Task: estimate the r2SCAN+U result for CrTa2O6 [P-1].
Answer: computed minimum direct energy gap 0.43 eV and computed band gap in the presence of spin-orbit coupling 0.39 eV

Q: What does HSE06 give for AuGa5Te8 [P-42m]?
A: The computed minimum direct energy gap is 0.99 eV, the computed band gap in the presence of spin-orbit coupling is 0.73 eV and the computed lowest direct energy gap with spin–orbit effects is 0.76 eV.

Task: estimate the r²SCAN result for NaV2O6H [C2/c].
Answer: computed minimum direct energy gap 3.45 eV

Task: estimate the r2SCAN+rVV10 result for KBiTe2 [R-3m].
Answer: computed minimum direct energy gap 1.66 eV and computed band gap in the presence of spin-orbit coupling 0.69 eV

Task: estimate the HSE06 result for CuFeRhS4 [P4122].
Answer: computed minimum direct energy gap 0.50 eV

Q: What does r²SCAN give for K5TaO5 [C2/c]?
A: The computed minimum direct energy gap is 3.19 eV and the computed band gap in the presence of spin-orbit coupling is 3.18 eV.

Task: estimate the r2SCAN+rVV10 result for RbNpCl4 [C2/c].
Answer: computed minimum direct energy gap 0.62 eV and computed band gap in the presence of spin-orbit coupling 0.34 eV

Task: estimate the HSE06 result for La3FeO6 [Cmc21].
Answer: computed minimum direct energy gap 4.70 eV